First-principles data

formula, system, method, remark, result
gas-phase reaction InCl2(NMe2) → InCl2 + NMe2, -, a collision-limit estimate on ωB97M-V//PBE0-D3(BJ), not checked against measurements, log10 of an upper bound on the high-pressure rate constant in s⁻¹ (200 °C) -6.0; log10 of an upper bound on the high-pressure rate constant in s⁻¹ (300 °C) -1.5; log10 of an upper bound on the high-pressure rate constant in s⁻¹ (400 °C) 1.6
the reaction Al(dmap)Cl* → Al(dmap)* + Cl* on Al/Ni-terminated NiAl(110), dmap: 1-dimethylamino-2-propoxide, optB88-vdW//rev-vdW-DF2, the same calculation in rev-vdW-DF2 missed its lab check; the top lies below the separated reactants or products, activation barrier from the adsorbed reactant 0.66 eV
"loss of one Cl atom from adsorbed AlH2Cl to the Cu(111) surface, leaving AlH2* and Cl*", -, optB88-vdW//rev-vdW-DF2, this method puts whole depositions too far uphill, reaction energy (each species adsorbed separately) 0.46 eV
chlorine–germanium neutral-atom pair in isolation, "lowest electronic state found, relative to the separate atoms", scalar-relativistic ωB97M-V, not checked against measurements, interaction energy (1.8 Å apart) -2.314 eV; interaction energy (2 Å apart) -3.827 eV
amorphous ternary oxide containing indium and gallium in a mole ratio of 3 to 1, "O atom (bonded to 1 In and 2 Ga; 3.15 Å from the defect) at an O vacancy holding one H (charge -1; as H on metal; the missing O was bonded to 3 In and 1 Ga; nearest metals In at 2.0 Å, Ga at 2.1 Å, In at 2.5 Å, In at 3.3 Å and In at 3.6 Å)", HSE06 on r2SCAN geometries, "such values missed their lab check; a learned potential made the glass; it may ionize in a larger cell; metals trap two of the electrons, and in HSE06 such forms are almost never as stable as charge +1; includes a lasting rearrangement of the glass", quadrupole coupling C_Q of ¹⁷O 6.79 MHz
substitutional Ti at the Al site in an amorphous Al2O3 stack between TiN(001) electrodes, "2.0 Å from the electrode's outer plane at interface 1, at a site bonded to 4 O, 8.6×10¹³ per cm²", r2SCAN, one site in one model; the defect moves or rebonds away from this site; includes a wider rearrangement of the stack; not checked against measurements, formation energy at the electrode's Fermi level (against hcp Ti and fcc Al) 0.35 eV
amorphous oxide with a metal composition of In:Ga:Zn = 10:1:1, "In atom (bonded to 5 O; to 6 O without the defect; 3.89 Å from the defect) at an O vacancy (charge +2; the missing O was bonded to 2 In and 1 Zn; nearest metals In at 2.1 Å, Zn at 2.2 Å, In at 2.6 Å, In at 3.3 Å and In at 3.4 Å)", HSE06 on r2SCAN geometries, "such values missed their lab check, which had only other elements; a learned potential made the glass", quadrupole coupling C_Q of ¹¹⁵In 164 MHz
diamond cubic Si, "B-Mn pair (B_Si–Mn_i), charge +1, spin 5/2, about C3v symmetry, nucleus: Si with 4 Si at 2.36 to 2.42 Å and 1 Mn at 2.82 Å, 2.82 Å from the atom with the most spin, mean of 3 alike", HSE06, the isotropic part lacks core polarization, isotropic ²⁹Si hyperfine coupling a -5.09 MHz; axial ²⁹Si hyperfine coupling b (A∥ = a + 2b) -0.86 MHz
gaseous PH2F, name: fluorophosphine, r2SCAN-D4//ωB97X-D3(BJ), this method's mean absolute error is over its lab check's limit, vertical ionization energy 10.43 eV
gaseous InFI, name: fluoroiodoindium, ωB97M-V//ωB97X-D3(BJ), -, In 5s share of the orbital emptied by vertical ionization 41 %; I 5p share of the orbital emptied by vertical ionization 30 %; In 5p share of the orbital emptied by vertical ionization 15 %; F 2p share of the orbital emptied by vertical ionization 8 %; share of the orbital emptied by vertical ionization that lies outside the free atoms' occupied shells 6 %; root-mean-square radius of the orbital emptied by vertical ionization 2.1 Å
amorphous SiO2 with 4.1 OH/nm², "tricarbonyl(cycloheptatriene)molybdenum adsorbed on a full inhibitor layer of bis(dimethylamino)dimethylsilane (bound by SiMe2(NMe2)2 + H* → SiC4H12N* + C2H7N; 2.1 per nm²), 1.45 nm² cell, gas at 10 Pa", transition-state theory on r2SCAN+rVV10, not checked against measurements; one patch of a glass that a learned potential made; the slab has a lower form; with estimated vibrations, "log10 of the equilibrium fractional coverage by the intact molecule, ignoring reactions (250 °C) -6.8"
the gas-phase silylation TaBr5 + SiH2Cl2 → Ta(SiHCl2)Br4 + HBr, -, r2SCAN-D4//ωB97X-D3(BJ), not checked against measurements, reaction enthalpy at 298 K 115.4 kJ/mol